Computed values

[HSE06 with spin–orbit coupling] BaCdAsF [P4/nmm, tetragonal], free carriers (electrons): (PF/τ)_max (600 K, abs(S) ≥ 100 μV/K) = 9.7 ×10¹⁰ W/(m K² s), (PF/τ)_max (900 K, abs(S) ≥ 100 μV/K) = 22 ×10¹⁰ W/(m K² s)
[r2SCAN and r2SCAN+rVV10] CuZn₂GaTe₄ [I4̄2m, tetragonal] (remark: signs depend on the cell's orientation): electrooptic constant r63 = -4.47 pm/V, electrooptic constant r41 = -4.37 pm/V
[HSE06 with spin–orbit coupling] Bi2ZnZrO6 [R3], electrons: Seebeck coefficient α for a doping density of 1e+18/cm³ at 600 K = -643 uV/K, Seebeck coefficient α for a doping density of 1e+19/cm³ at 600 K = -445 uV/K, Seebeck coefficient α for a doping density of 1e+20/cm³ at 600 K = -252 uV/K, Seebeck coefficient α for a doping density of 1e+21/cm³ at 600 K = -89 uV/K
[r²SCAN] Cu(AsF₆)F [Imma, orthorhombic]: phonon cut-off frequency ν_max = 788 1/cm, highest long-wavelength LO phonon frequency ωLO = 788 1/cm, phonon band centre = 328 1/cm, Debye temperature from the first moment of the phonon density of states = 629 K, maximum phonon gap width Δω_max = 56 1/cm, phonon zero-point energy EZP = 61.0 meV/atom